Simulation summary

Q: What does the study of a defect (r2SCAN, against HSE06's band edges, with one trapped carrier's self-interaction removed) give for Li_Zn in ZnInS2Cl (space group P-4, #81)?
A: The defect formation energy at mid-gap under the most favorable growth conditions is 0.67 eV.

Task: estimate the the study of a defect (r2SCAN+rVV10, against HSE06's band edges) result for B_C in ordered Ge0.25Si0.75C (space group Pmn2_1, #31).
Answer: defect formation energy at mid-gap under the most favorable growth conditions 1.47 eV

Task: estimate the the study of a defect (r2SCAN+rVV10, against HSE06's band edges) result for H_i in β-InSe.
Answer: defect formation energy at mid-gap under the most favorable growth conditions 1.77 eV

Task: estimate the the study of a defect (r2SCAN, against HSE06's band edges) result for interstitial H in stannite Cu2CdSiTe4 (space group I-42m).
Answer: defect formation energy at mid-gap under the most favorable growth conditions 1.65 eV

Task: estimate the the study of a defect (r2SCAN, against HSE06's band edges) result for interstitial H in Rb3Tl4I7 (space group R3).
Answer: defect formation energy at mid-gap under the most favorable growth conditions 2.16 eV and formation energy of interstitial H⁺ with the Fermi level at the valence band maximum (H2 gas reference) 0.59 eV

Task: estimate the the study of a defect (r2SCAN+rVV10, against HSE06's band edges) result for Ge_As in wurtzite AlAs (space group P6_3mc, #186).
Answer: defect formation energy at mid-gap under the most favorable growth conditions 0.35 eV

Q: What does the study of a defect (r2SCAN, against HSE06's band edges, with one trapped carrier's self-interaction removed) give for H_i in B3AsP2 (space group Imm2, #44)?
A: The defect formation energy at mid-gap under the most favorable growth conditions is 3.13 eV.

Q: What does the study of a defect (r2SCAN, against HSE06's band edges) give for Zr_Nb in ordered Cu3Ta0.2Nb0.8S4 (space group P-42m, #111)?
A: The defect formation energy at mid-gap under the most favorable growth conditions is 0.67 eV.

Task: estimate the the study of a defect (r2SCAN, against HSE06's band edges) result for interstitial Na in scheelite-type HfSiO4 (space group I41/a).
Answer: defect formation energy at mid-gap under the most favorable growth conditions 4.13 eV and interstitial incorporation energy of sodium from its elemental phase, with the Fermi level at the centre of the band gap 2.95 eV

Task: estimate the the study of a defect (r2SCAN, against HSE06's band edges) result for H_i in BeGa2SiAs4 (space group I-4, #82).
Answer: defect formation energy at mid-gap under the most favorable growth conditions 2.05 eV

Task: estimate the the study of a defect (r2SCAN+rVV10, against HSE06's band edges) result for interstitial H in SiI2 (space group P63/m).
Answer: defect formation energy at mid-gap under the most favorable growth conditions 1.87 eV and formation energy of interstitial H⁺ with the Fermi level at the valence band maximum 1.26 eV

Q: What does the study of a defect (r2SCAN, against HSE06's band edges) give for Ni on Cu's site in sulvanite-type Cu3TaS4 (space group P-43m)?
A: The defect formation energy at mid-gap under the most favorable growth conditions is 0.43 eV.

Task: estimate the the study of a defect (r2SCAN, against HSE06's band edges) result for As_Te in Be2PoTe (space group Pna2_1, #33).
Answer: defect formation energy at mid-gap under the most favorable growth conditions -0.40 eV

Q: What does the study of a defect (r2SCAN+rVV10, against HSE06's band edges) give for H_i in NbTeSeI2 (space group C2/m, #12)?
A: The defect formation energy at mid-gap under the most favorable growth conditions is 1.65 eV.

Task: estimate the the study of a defect (r2SCAN, against HSE06's band edges) result for As on Se's site in La4Zn3O4TeSe2S2 (space group I-4m2).
Answer: defect formation energy at mid-gap under the most favorable growth conditions -0.17 eV

Task: estimate the the study of a defect (r2SCAN, against HSE06's band edges) result for Cu_i in pyrochlore La2Hf2O7.
Answer: defect formation energy at mid-gap under the most favorable growth conditions 2.50 eV and interstitial incorporation energy of copper from its elemental phase, with the Fermi level at the centre of the band gap 2.50 eV